First-principles data

formula  system  theory  remark  solute binding energy at the most stable site relative to a substitutional site in bulk Mo, negative if bound [eV]
Cl at the Σ11 (332)[1-10] symmetric tilt grain boundary in bcc Mo  one solute atom per 0.93 nm²  RPBE  the same calculation in r2SCAN missed its lab check  -1.46